{"formula": "Na5InSe2S2", "sg": "P21", "case": "-0.5% uniaxial strain along [001]", "xc": "PBEsol", "longest distance from Na to its first shell of neighbours [Å]": 3.710, "mean transverse strain [%]": 0.211}
{"formula": "NaLuTi2O6", "sg": "Amm2", "case": "at 5 GPa", "xc": "PBE", "longest distance from Na to its first shell of neighbours [Å]": 2.706, "change in volume [%]": -3.885}
{"formula": "NaHZnP2O7", "sg": "P-1", "case": "+1.5% uniaxial strain along [100]", "xc": "PBE", "longest distance from Na to its first shell of neighbours [Å]": 2.825, "mean transverse strain [%]": -0.518}
{"formula": "NaCrO2", "sg": "C2/m", "case": "-3% biaxial strain in the (001) plane", "xc": "PBEsol", "longest distance from Na to its first shell of neighbours [Å]": 2.311, "strain normal to the (001) plane [%]": 1.897}
{"formula": "Na2H2OTe", "sg": "Pm", "case": "-1% uniaxial strain along [010]", "xc": "PBEsol", "longest distance from Na to its first shell of neighbours [Å]": 2.636, "mean transverse strain [%]": 0.197}
{"formula": "Na2ZnBr4", "sg": "Pnma", "case": "+0.8% biaxial strain in the (001) plane", "xc": "PBEsol", "longest distance from Na to its first shell of neighbours [Å]": 3.010, "strain normal to the (001) plane [%]": -0.592}
{"formula": "NaAuCl2", "sg": "Amm2", "xc": "PBEsol", "longest distance from Na to its first shell of neighbours [Å]": 3.059}
{"formula": "NaCoCl3", "sg": "Cmcm", "case": "-0.8% biaxial strain in the (001) plane", "xc": "PBEsol", "longest distance from Na to its first shell of neighbours [Å]": 3.076}